monoclinic Ba3Ca3S5 (No. 8) (periodic 1/1 multilayer) was studied in DFT (r2SCAN), where its average distance from Ca to its 5 nearest neighbors equals 2.913 Å and its average distance from Ba to its 5 nearest neighbors equals 3.150 Å.